| Compound | Symmetry | Method | Formation energy from the elements [eV per atom] |
|---|---|---|---|
| MoNiN2 | P6_3/mmc | r2SCAN | -0.16 |
| Sn3Hf | Cmmm | r2SCAN | -0.15 |
| Sn4As2Se | P-3m1 | r2SCAN+rVV10 | -0.15 |
| InMgSiN3 | P2_1 | r2SCAN | -0.92 |
| Sc4O5 | I4/m | r2SCAN | -3.48 |
| CoTa2O7 | P-1 | HSE06+D3 | -2.26 |
| chromium(II) selenide (CrSe) | P4/nmm | r2SCAN+rVV10 | -0.53 |
| Fe3Ni2Li3O8 | P4_332 | r2SCAN+U | -1.76 |
| Co6NiPt | P-6m2 | r2SCAN | -0.05 |
| Cu5Si2 | Pmmn | r2SCAN | -0.04 |
| YNbPd2Se5 | Cm | r2SCAN+rVV10 | -1.01 |
| Zn5La4P | P-1 | r2SCAN | -0.64 |
| MgB12H9 | C2 | r2SCANh | -0.25 |
| CrNi2CuO6 | P-1 | r2SCAN+U | -1.32 |
| Ga2Mn3V3 | Pn-3m | r2SCAN | -0.30 |
| MoIr2O7 | P2_1/c | r2SCAN+rVV10 | -1.39 |